Formula, Space group, Case, Functional, Remark, Result
CaSb2Te4, R-3m, electrons, r²SCAN with spin–orbit coupling, "The undoped crystal's own electrons and holes change the coefficient by 10 μV/K or more up to 10¹⁸ per cm³ at 600 K and up to 10¹⁹ at 900 K, and the second set's often at heavier doping and lower temperature too. Those values hang on the gap, and on giving electrons and holes the same relaxation time. r2SCAN usually makes a gap too narrow. HSE06 gives these bands a gap of 0.53 eV", Seebeck coefficient at room temperature and a carrier concentration of 1e+21 cm⁻³ -27 uV/K
BaZnSn intermetallic, "P6_3/mmc, #194", holes, r²SCAN with spin–orbit coupling, "The undoped crystal's own electrons and holes change the coefficient by 10 μV/K or more up to 10²⁰ per cm³ at 300 K, up to 10²⁰ at 600 K and up to 10²¹ at 900 K, and the second set's often at heavier doping and lower temperature too. Those values, of which some even have their sign reversed, hang on the overlap, and on giving electrons and holes the same relaxation time. r2SCAN can close a real gap", Seebeck coefficient at room temperature and a carrier concentration of 1e+18 cm⁻³ -6 uV/K; Seebeck coefficient at room temperature and a carrier concentration of 1e+20 cm⁻³ -4 uV/K